Simulation summary

[GGA-PBEsol] NaIn2BiI6 (R3), neutral Na-on-In antisite (site 1 of 2), 30-atom cell, from the pure elements: ΔEf = -1.7 eV
[GGA-PBEsol] TaNb5Ir2 (P-4m2), neutral niobium vacancy (V_Nb) (site 1 of 2), 32-atom cell, chemical potentials of the pure elements: ΔEf = 3.2 eV
[OFR2] Ba3Tm2O5Cl2 (I4/mmm), neutral barium vacancy (V_Ba) (12-fold site), 24-atom cell, chemical potentials of the pure elements (remark: doubtful: it includes the strain energy of another functional's geometry): ΔEf = 7.0 eV
[optPBE-vdW] Ti3WRu4 (R-3m), neutral ruthenium on the titanium site (Ru_Ti) (site 2 of 2), 32-atom cell, chemical potentials of the pure elements (remark: doubtful: it includes the strain energy of another functional's geometry): ΔEf = 1.6 eV
[GGA-PBEsol] Zr2N2Te (P-3m1), neutral N vacancy, 30-atom cell, from the pure elements: ΔEf = 3.0 eV
[GAM] Hf4ZrSTe9, neutral tellurium vacancy (V_Te) (site 4 of 9) in a sheet, 30-atom cell, chemical potentials of the pure elements (remark: doubtful: it includes the strain energy of another functional's geometry): ΔEf = 1.7 eV
[r²SCAN] AgGaSe2O8 (C2/m), neutral oxygen vacancy (V_O) (site 1 of 3), 48-atom cell, chemical potentials of the pure elements: ΔEf = 1.0 eV
[rev-vdW-DF2] ZrPtSe2Te2 (P-3m1), neutral interstitial hydrogen atom (H_i), 24-atom cell, chemical potentials of the pure elements: ΔEf = 0.8 eV